First-principles data

crystal  symmetry  system  method  remark  result
polar orthorhombic (Pca21) ZrO2 with Al on 3.12% of the cation sites, Gd on 3.12% of the cation sites and compensating vacancies on 1.56% of the O sites  -  stress-free, one quasi-random Zr30AlGdO63 cell, uniform polarization reversal with the polar and spacer layers swapping roles  LDA  the same calculation in r2SCAN+rVV10 missed its lab check; real films switch at far lower fields  intrinsic coercive field from the path's steepest slope (forward) 8.6 MV/cm; intrinsic coercive field from the path's steepest slope (backward) 6.2 MV/cm
AlF2 on Al-terminated gamma-TiAl(110)  -  -  rev-vdW-DF2  -  shortest bond from adsorbate Al to surface Ti 2.62 Å; shortest bond from adsorbate Al to surface Al 2.73 Å; shortest bond from adsorbate F to surface Al 1.90 Å; longest Al-F bond length within the adsorbate 1.84 Å
gas-phase silylation reaction TiBr4 + SiHCl3 → Ti(SiCl3)Br3 + HBr  -  -  ωB97M-V//ωB97X-D3(BJ)  -  Eckart tunneling factor at the highest transition state (100 °C) 1.3; Eckart tunneling factor at the highest transition state (200 °C) 1.2; Eckart tunneling factor at the highest transition state (300 °C) 1.1; Eckart tunneling factor at the highest transition state (400 °C) 1.1
interstitial H in amorphous In-Ga-Zn oxide (In:Ga:Zn = 2:1:1)  -  171-atom sample no. 8, Fermi level at the conduction band minimum, against ½H2  DD-PBE0  a learned potential made the glass; the activation energy is too high, to judge by measurements  lowest formation energy plus long-range migration barrier (charge +1) 0.48 eV
ZrHfO4  Pc  Ga_Hf center, spin-polarized, total moment 1 μB at charge state -2 and 0 μB at charge state -3  r²SCAN  one charge is never the lowest (negative U); the same atoms are lower as another defect; the host also self-traps holes; such energies were too low in their lab check  vertical emission energy if radiative (hole capture at charge -3) 2.89 eV
an isolated pair of neutral Co and Ge atoms  -  lowest electronic state found  scalar-relativistic r2SCAN  -  energy of the next electron configuration found above the lowest (2 Å apart) 0.52 eV
Si vacancy near the interface of SiO2 on the polar faces of 4H-SiC (model 4)  -  4H-SiC(000-1)/SiO2, C face, interface 2, 3.8 Å inside the SiC, site coordination 4 C  HSE06  one site in one model; the defect moves or rebonds away from this site; this method missed its lab check; includes rebonding  vertical level above valence band of 4H-SiC (charge +1 to 0) 2.64 eV; relaxation energy after the vertical transition (charge +1 to 0) 0.64 eV; vertical level above valence band of 4H-SiC (charge 0 to +1) 1.29 eV; relaxation energy after the vertical transition (charge 0 to +1) 0.72 eV; mass-weighted displacement ΔQ between the charge states (+1/0) 11.0 amu^½ Å
oxygen vacancy in amorphous indium–gallium oxide (In:Ga atomic ratio 1:5)  -  180-atom supercell, sample 7  DD-PBE0  a learned potential made the glass; not checked against measurements  long-range migration barrier from the deepest site (charge +2) 1.32 eV